Computed values

MEAM (force field) gives MnFe2CoNi8 in Pmm2 (+1.2% uniaxial strain along [010]) an energy relative to the unstrained cell of 0.862 meV/atom and a uniaxial stress, positive in tension of 2.051 GPa.
r2SCAN gives AgHgAsS3 in Cc (+1.6% biaxial strain in the (010) plane) an energy relative to the unstrained cell of 1.965 meV/atom and a mean in-plane stress, positive in tension of 0.902 GPa.
RPBE predicts that ordered ZnSe0.5Te0.5 in R3m (uniaxially strained by -2% along [0001]) has an energy relative to the unstrained cell of 2.175 meV/atom and a uniaxial stress, positive in tension of -1.294 GPa.
CHGNet 0.3.0 (machine-learned potential) predicts that CoB in Pnma ((001) biaxial strain, ε = -2.25%) has an energy relative to the unstrained cell of 7.123 meV/atom and a mean in-plane stress, positive in tension of -6.648 GPa.
EAM (force field) predicts that AlMo2W in Ama2 (uniaxially strained by +1.2% along [001]) has an energy relative to the unstrained cell of 1.974 meV/atom and a uniaxial stress, positive in tension of 3.191 GPa.
PET-MAD-S 1.6 (machine-learned potential) predicts that 14H-SiC in P3m1 (uniaxially strained by +1.6% along [11-20]) has an energy relative to the unstrained cell of 3.380 meV/atom and a uniaxial stress, positive in tension of 6.545 GPa.
PBEsol gives GaIn2Sb3 in Imm2 (uniaxially strained by +3.6% along [100]) (remark: doubtful) an energy relative to the unstrained cell of 7.106 meV/atom.
PBEsol predicts that Al10TiW in P312 (uniaxially strained by -1% along [0001]) has an energy relative to the unstrained cell of 1.130 meV/atom and a uniaxial stress, positive in tension of -2.049 GPa.
SevenNet-0 (machine-learned potential) predicts that TaTi in Cmmm ((001) biaxial strain, ε = +2%) has an energy relative to the unstrained cell of 2.459 meV/atom and a mean in-plane stress, positive in tension of 1.305 GPa.
SevenNet-0 (machine-learned potential) gives a free-standing 2D crystal of BSb (isotropic in-plane strain of +2%) an energy relative to the unstrained cell of 17.96 meV/atom and a mean in-plane stress, positive in tension of 2.033 N/m.
PBEsol gives SnGe5N8 in Pm (+2.4% biaxial strain in the (001) plane, other dimensions held) an energy relative to the unstrained cell of 15.51 meV/atom and a mean in-plane stress, positive in tension of 8.020 GPa.
PET-MAD-S 1.6 (machine-learned potential) predicts that Sn3PtP2 in P1 ((001) biaxial strain, ε = -0.8%) has an energy relative to the unstrained cell of 1.333 meV/atom and a mean in-plane stress, positive in tension of -1.114 GPa.
PET-MAD-S 1.6 (machine-learned potential) gives Hf3W3Zr2C4 in P3m1 (+1.2% biaxial strain in the (0001) plane) an energy relative to the unstrained cell of 4.791 meV/atom and a mean in-plane stress, positive in tension of 4.273 GPa.
PBE gives Sn4Au3InCu4 in P4mm ((001) biaxial strain, ε = +0.8%) (remark: doubtful) an energy relative to the unstrained cell of 0.800 meV/atom.
PET-OMAD-S (machine-learned potential) gives SnSi2O6 in C2 (uniaxially strained by -2% along [100]) an energy relative to the unstrained cell of 0.654 meV/atom and a uniaxial stress, positive in tension of -0.724 GPa.
PBE predicts that GaAlAsSb in R3m (+1.6% biaxial strain in the (0001) plane) has an energy relative to the unstrained cell of 4.593 meV/atom and a mean in-plane stress, positive in tension of 1.722 GPa.
MACE-MPA-0 (machine-learned potential) predicts that Ru2LaNaO6 in Amm2 ((001) biaxial strain, ε = +2%) has an energy relative to the unstrained cell of 7.333 meV/atom and a mean in-plane stress, positive in tension of 4.878 GPa.
PET-OMAD-S (machine-learned potential) gives rutile (TiO2) (+2% strain along [001], no Poisson relaxation) an energy relative to the unstrained cell of 5.861 meV/atom and a uniaxial stress, positive in tension of 8.974 GPa.
CHGNet 0.3.0 (machine-learned potential) gives tetragonal Pt2Si (+3.6% strain along [100], no Poisson relaxation) (remark: doubtful) an energy relative to the unstrained cell of 13.19 meV/atom and a uniaxial stress, positive in tension of 7.266 GPa.
rigid-ion Morse (force field) predicts that ordered Ge0.75Si0.25O2 in P2 ((001) biaxial strain, ε = -0.5%) has an energy relative to the unstrained cell of 0.515 meV/atom and a mean in-plane stress, positive in tension of -1.829 GPa.
MACE-MPA-0 (machine-learned potential) predicts that AlLiH4 in P-43m ((110) biaxial strain, ε = +0.75%) has an energy relative to the unstrained cell of 0.113 meV/atom and a mean in-plane stress, positive in tension of 0.209 GPa.
MACE-MPA-0 (machine-learned potential) predicts that In2Ba3O6 in I4/mmm (+2.4% strain along [001], no Poisson relaxation) has an energy relative to the unstrained cell of 4.162 meV/atom and a uniaxial stress, positive in tension of 2.990 GPa.
PBE+D3(BJ) predicts that GaS in R-3m (-3% uniaxial strain along [1-100], other dimensions held) has an energy relative to the unstrained cell of 7.263 meV/atom and a uniaxial stress, positive in tension of -3.403 GPa.
PET-MAD-S 1.6 (machine-learned potential) predicts that CuZrSi2 in P4/nmm ((001) biaxial strain, ε = -3%) has an energy relative to the unstrained cell of 21.59 meV/atom and a mean in-plane stress, positive in tension of -7.889 GPa.